DFT results

At the DFT-HSE06 level, a Si dangling bond with three Si back-bonds in the near-interface region of Si(001) covered by SiO2, model 3 (0.8 Å into the Si from interface 2, total charge -1, reaction: Si-H + H in a bond of the channel → bare Si + H2) (remark: one path at one site in one model; the bonds that change differ from those named; the reactants have a lower arrangement; this method missed its lab check) shows an energy of the initial state relative to the neutral dangling bond alone, H2 in the gas and an electron at the conduction edge of Si of 0.15 eV.
At the DFT-HSE06 level, oxygen vacancy in amorphous In–Ga–Zn–O (In:Ga:Zn = 5:1:6) (mean over sites, Fermi level at the conduction band minimum, against ½O2) (remark: a learned potential made the glass; not checked against measurements; some of its traps are shallow in r2SCAN, and may ionise in a larger cell) shows an energy of formation for charge state 0 of 3.18 eV.
According to r2SCAN-D4//ωB97X-D3(BJ), the gas-phase dissociative ionization e⁻ + SnH2Ph → SnHPh + H⁺ + 2 e⁻ (remark: not checked against measurements) has a 0 K thermochemical limit for the reaction of 15.63 eV.
According to scalar-relativistic LDA, an isolated pair of neutral Cl and Zn atoms (lowest electronic state found, head-on collision, by centre-of-mass energy) (remark: not checked against measurements) has a distance of closest approach at 1 eV of 1.615 Å, a distance of closest approach at 3 eV of 1.539 Å, a distance of closest approach at 10 eV of 1.384 Å, a distance of closest approach at 30 eV of 1.180 Å, a distance of closest approach at 100 eV of 0.915 Å and a distance of closest approach at 300 eV of 0.699 Å.
According to r2SCAN molecular dynamics, the recoil ejection of MoO from the surface of monolayer of MoS2, then modified (S replaced by O: 2.9 per nm²) (kick along the outward normal to the group MoO as a whole with ligands that it shared with its neighbours, which has 4 Mo-S, 1 Mo-O and 2 O-Mo bonds to the surface and whose Mo lies 1.66 Å below the highest atom, 1.40 nm² cell at 0 K, one trajectory after a recoil of 19.29 eV) has a sphere-integrated magnetic moment on the MoO fragment after 95.3 fs of 1.63 μ_B, a sphere-integrated magnetic moment on the MoO fragment after 118.99 fs of 1.28 μ_B, a sphere-integrated magnetic moment on the MoO fragment after 144.76 fs of 1.36 μ_B, a sphere-integrated magnetic moment on the MoO fragment after 183.36 fs of 1.20 μ_B and a sphere-integrated magnetic moment on the MoO fragment after 220.67 fs of 1.35 μ_B.
At the RPA@PBEsol//r2SCAN+rVV10 level, H2O on a fluorinated monoclinic HfO2(001) slab with 7.6 F in bridging sites per nm² (non-dissociative adsorption, θ = 0.95 nm⁻²) (remark: not checked against measurements; one of several forms of this termination; the surface is metastable, as it has a lower form) shows a binding energy to the surface (negative if bound) of -1.21 eV.
At the DFT (LDA) level, BeO (wurtzite), Mg content 4.17% of cation sites (fully relaxed, single Be46Mg2O48 SQS) (remark: not checked against measurements) shows an open-circuit LA velocity along c, v_L^D of 12.28 km s⁻¹.
According to PBE0-D3(BJ)//ωB97X-D3(BJ), the gas-phase ion-pair formation e⁻ + EtCOMe → CH3CH2C(O)CH2⁺ (rearranged) + H⁻ + e⁻ (parent molecule: 2-butanone) (remark: not checked against measurements) has a 0 K thermochemical limit for the reaction of 10.10 eV.
According to rev-vdW-DF2, cyclo[CH(SiH3)CHCHCHCH] adsorbed on Si-terminated C49-TiSi2(021) (axes a < c < b) has a ΔE_ZPE,ads of -0.02 eV, a net charge of the adsorbed species by Bader analysis of -2.59 e, a work function shift on adsorption at 1 adsorbate per 1.36 nm² of -0.56 eV and a highest harmonic wavenumber of the adsorbate of 2951 cm-1.
According to r2SCAN+rVV10//rev-vdW-DF2, scission of SiH2Cl* into SiHCl* and H* on the (100) face of the δ phase of Ni2Si terminated by Ni (axes b < a < c) (remark: not checked against measurements) has a reaction energy with each species adsorbed separately of 0.35 eV.
According to DFT-HSE06, the N-Au pair (N(Si)–Au(Si)) in Si-I (charge 0, spin 1, about C3v symmetry, nucleus: Au with 3 Si at 2.41 Å, part of the defect and with the most spin) (remark: transition-metal guests' couplings missed their lab check; the ground state is unsure; the orbital term is left out, and may be large) has a ¹⁹⁷Au isotropic hyperfine coupling constant of -55.5 MHz and a gold-197 anisotropic hf parameter b (A∥ = a + 2b) of -11.1 MHz.
At the DFT-r2SCAN level, N on O's site in amorphous In-Ga-Zn oxide (In:Ga:Zn = 3:1:1) (charge +1, as N bonded to an O, with O bonded to In at 2.20 Å, In at 2.34 Å, and N bonded to Zn at 1.90 Å, Zn at 1.99 Å, In at 2.20 Å) (remark: a learned potential made the glass) shows a r(O–N) of 1.526 Å, a maximum harmonic wavenumber ν̃_max of the defect atoms, host held fixed of 727 cm-1, a Bader charge of that O of -0.90 e and a Bader charge of that N of -0.86 e.
According to HSE06+rVV10 on r2SCAN+rVV10 geometries, one Mo atom on free-standing pristine monolayer InSe (remark: the same calculation in r2SCAN+rVV10 missed its lab check; the top is a crossing of two electronic states; the highest hop lies on one face, not in the crossing) has a transition-state energy for penetration relative to the free atom of -0.79 eV.
At the HSE06 on r2SCAN+rVV10 geometries level, a free-standing (001) film of 6 cation layers cut from polar orthorhombic (Pca21) ZrO2 (polar axis c, with 1 × (O replaced by 2 Cl) on each face per 27 Å² cell, faces named by its polarization as cut) (remark: not checked against measurements; the film left that phase as it relaxed, and what it became depends on the search; rough, as the bare film leaves this phase) shows an E_sub per substitution of 2 Cl for one O on the pristine slab, using HCl and producing H2O (negative when energetically favoured) of -0.850 eV.
At the rev-vdW-DF2 on r2SCAN+rVV10 geometries level, one oxygen atom on defect-free free-standing single-layer hexagonal BN (remark: barely checked against measurements) shows an E_b (most stable site, vs. free atom, positive when bound) of 1.94 eV and an energy relative to ½ O2 (at its deepest site) of 1.13 eV.
According to DFT-r2SCAN, H in an interstitial position (H(i)) in bixbyite In2O3 (charge +1, C1 symmetry, local vibrational mode: the 3rd highest of 4, a bend or wag of H across its bond to O) has a H→D isotope shift of the defect's harmonic vibrational frequency of -234.9 cm-1, a harmonic H/D frequency ratio with the defect's H replaced by D of 1.367 and a ¹⁶O → ¹⁸O isotope shift of the harmonic frequency for an O atom 0.99 Å from the defect H atom of -1.4 cm-1.
According to rev-vdW-DF2//r2SCAN+rVV10, the reaction Si2H6(g) → SiH3* + SiH3* (dissociative adsorption) at the two atoms of one dimer (bare Si and bare Si) on Si(001)-(2×1) with H on the surrounding sites and one subsurface C atom right under the reaction site (slab model with a 2.36 nm² lateral cell) (remark: r2SCAN+rVV10 missed its lab check on barriers; a lower path may exist) has an activation energy from the adsorbed state of 0.53 eV, an apparent barrier referenced to separated reactants of 0.07 eV, an E_a,rev of 2.57 eV and an overall energy barrier (largest rise from any state to a later one) of 0.53 eV.
According to optB88-vdW//rev-vdW-DF2, CCHCHCHC(C)CHC adsorbed on Ru(0001) precovered with 2.0 CN per nm² (1.02 nm² cell) (remark: the same calculation in rev-vdW-DF2 missed its lab check on clean surfaces) has a reaction energy of formation from gaseous CH4 and gaseous H2 of 7.65 eV and a change in E_ads with respect to the pristine surface (positive = less strongly bound) of 0.11 eV.
At the ωB97M-V/SMD//B3LYP-D4 level, the breaking of the silicon–silicon bond in Si(GeH3)(SiH3)(OH)-SiH3 (a molecular model of SiGe) by the F⁻ ion in water (microsolvated by 3 extra waters, 1 mol/L etchant, associative route) (remark: this method missed its lab check) shows an electronic energy of the post-reaction complex with respect to the separated reactants of -118.8 kJ mol⁻¹.
At the TASK on r2SCAN geometries level, N-doped diamond (Fd-3m) with [N] = 2.8×10²¹ cm⁻³ (1.56 at.% on C sites) (periodic dopant array, charge state q = 0, cell fixed to the undoped r2SCAN lattice, local symmetry 3m, no SOC) (remark: not checked against measurements) shows a doping-induced shift of the lowest level of the split valence band edge (minority spin) of -0.100 eV, a share of the valence-band-edge spectral weight in its lowest-energy split component (minority spin) of 66 %, a doping-induced energy shift of the second-lowest VBM sublevel, minority spin of 0.159 eV and a spectral weight of the second-lowest VBM-derived level (minority spin) of 30 %.
According to HSE06-D3//r2SCAN+rVV10, atomic N adsorbed on α-cristobalite SiO2(101) with 4.9 single silanols per nm² (coverage of 0.61 × 10¹⁴ cm⁻²) (remark: the same calculation in r2SCAN+rVV10 missed its lab check; at best metastable, as a reacted form is lower in r2SCAN+rVV10; a bond of the surface opens) has a binding energy to the surface (negative if bound) of -0.33 eV and an adsorption energy using one-half the total energy of free N2 as the zero of 4.58 eV.
According to ωB97M-V//ωB97X-D3(BJ), gaseous Ir(chd) (name: (1,3-cyclohexadiene)iridium) has an Ir 6s character of the vertically ionized orbital of 50 %, a C 2p character of the vertically ionized orbital of 21 %, an Ir 5d character of the vertically ionized orbital of 19 %, a hole-orbital weight outside the occupied free-atom shells (vertical ionization) of 8 % and an RMS radius of the orbital vacated by vertical ionization of 1.9 Å.
At the r2SCAN-D4//ωB97X-D3(BJ) level, the gas-phase ion-pair formation e⁻ + SiMe2Br → SiMeBr⁺ + CH3⁻ + e⁻ (remark: not checked against measurements) shows a 0 K thermochemical limit for the reaction of 10.82 eV.
At the scalar-relativistic Hartree-Fock level, the In + Tl system (two neutral atoms in free space) (lowest electronic state found, relative to the separated-atom limit) (remark: not checked against measurements) shows an interatomic potential at 0.9 Å of 534.9 eV, an interatomic potential at 1 Å of 343.0 eV and an interatomic potential at 1.1 Å of 225.8 eV.
According to HSE06 on r2SCAN geometries, a Ga atom (bonded to 5 O; 3.43 Å from the defect) at interstitial H (charge -1; as a hydroxyl; nearest metals Zn at 2.4 Å, Zn at 2.5 Å, In at 2.6 Å, Zn at 3.0 Å and Ga at 3.4 Å) in am-InGaZnO4 (remark: such values missed their lab check; a learned potential made the glass; metals trap two of the electrons, and in HSE06 such forms are almost never as stable as charge +1; the sign means little, as η is near 1) has a C_Q(⁷¹Ga) of 9.5 MHz.
According to LAK on r2SCAN geometries, an O atom (bonded to 3 Ga and 1 Zn; to 2 Ga and 1 Zn without the defect; 3.06 Å from the defect) at an O vacancy holding one H (charge -1; as H on metal; the missing O was bonded to 2 Ga and 2 Zn; nearest metals Ga at 1.1 Å, Ga at 1.7 Å, Zn at 2.5 Å, Ga at 3.2 Å and Zn at 3.4 Å) in a-GaZnO (Ga:Zn = 2:1) (remark: such values missed their lab check; a learned potential made the glass; metals trap two of the electrons, and in HSE06 such forms are almost never as stable as charge +1; includes a lasting rearrangement of the glass) has a ¹⁷O quadrupolar coupling constant C_Q of -2.41 MHz.
According to rev-vdW-DF2, I-doped Rh(110) (one substitutional dopant, site 4.0 Å below the surface) has a z(I) − z(top atoms of clean surface) of -3.92 Å, an I displacement from the ideal lattice site of 0.04 Å, a shortest d(I–Rh) of 2.72 Å, a Bader effective charge of I of 0.38 e and a maximum atomic displacement d_max in the host of 0.22 Å.
At the harmonic transition-state theory on optB88-vdW//rev-vdW-DF2 level, the NO(a) → N(a) + O(a) dissociation step on the Mo(110) facet (remark: the same calculation in rev-vdW-DF2 missed its lab check on barriers; no saddle was found on the path) shows a lg(k_fwd/s⁻¹) at 200 °C of 13.0, a lg(k_fwd/s⁻¹) at 300 °C of 13.1, a lg(k_fwd/s⁻¹) at 400 °C of 13.1 and a common logarithm of the rate constant of the back reaction in s⁻¹ per site, at 300 °C and unit coverages of -15.0.
At the r2SCAN ΔSCF on r2SCAN+rVV10 geometries level, a C atom (in C2H5O; bonded to 3 H and C) of reacted MeCHO (turned into C2H5O (with H from the slab, on Si)) on hydrogen-passivated Si0.5Ge0.5(100)-2×1 surface (one H on each dimer atom) (coverage 0.82 × 10¹⁴ cm⁻²) (remark: one random arrangement of the alloy; other products may be lower) shows a C 1s binding energy (referenced to the vacuum level of the adsorbate-free surface, calibrated to one measured line) of 289.64 eV.
At the PBE0-D3(BJ)//ωB97X-D3(BJ) level, the pre-reactive complex for the silylation reaction TaBr5 + Si2H6 → Ta(SiH3)Br4 + SiH3Br in the gas phase (singlet state) (remark: not checked against measurements) shows a H − H(separated reactants) at 298 K of -23.0 kJ mol⁻¹.
At the RPBE//rev-vdW-DF2 level, the reaction H2* → 2 H* on Al/Sc-terminated Al3Sc(111) precovered with 10.3 H per nm² (1.16 nm² cell) shows a transition-state energy relative to the adsorbed reactant of 0.85 eV, a transition-state energy relative to the separately adsorbed products of 0.77 eV, an E_TS − E(gas-phase reactant) of 0.91 eV and a transition-state energy relative to that on the clean surface, both referenced to the gas phase of 0.48 eV.
According to HSE06 on r2SCAN geometries, a Ga atom (bonded to 5 O; 3.16 Å from the defect) at interstitial H (charge -1; as H on metal; nearest metals Ga at 1.7 Å, Zn at 1.7 Å, Ga at 2.5 Å, Zn at 2.7 Å and Ga at 3.0 Å) in a-In–Ga–Zn–O with cation ratio In:Ga:Zn = 1:2:1 (remark: such values missed their lab check; a learned potential made the glass; usually not the lowest form at this charge; includes a lasting rearrangement of the glass) has a C_Q(⁷¹Ga) of 17.2 MHz.